Computed values

compound, system, theory, remark, "log10(s_r) at 300 °C, with s_r the reactive sticking coefficient without blocking by the layer"
reaction MoH2(EtCp)2* → MoH(EtCp)2* + H* on Mo(110) precovered with 9.1 NH per nm², in-plane cell area 1.75 nm², harmonic transition-state theory on r2SCAN+rVV10//rev-vdW-DF2, "the same calculation in rev-vdW-DF2 missed its lab check on clean surfaces' barriers; the layer has a lower arrangement that the search missed; the barrier may be far too high, as the path may not begin at the reactant's lowest pose; may be too fast, as any rise to the separated fragments isn't counted", 0.0